With transition-state theory on HSE06-D3(BJ)//r²SCAN+rVV10, we obtain for butylphosphonic acid adsorbed on hydroxylated monoclinic ZrO2(-111), with 4.5 bridging OH per nm² (1.33 nm² cell) (remark: not checked against measurements; includes a rearrangement of the surface) a k$_{B}$ T² d ln k$_{des}$/dT for molecular desorption at 250 °C of 2.68 eV, a 150 °C rate constant for desorption as the intact molecule, as log10(k/s⁻¹) of -11.5, a 250 °C rate constant for desorption as the intact molecule, as log10(k/s⁻¹) of -5.4, a 350 °C rate constant for desorption as the intact molecule, as log10(k/s⁻¹) of -1.2 and a 450 °C rate constant for desorption as the intact molecule, as log10(k/s⁻¹) of 1.7.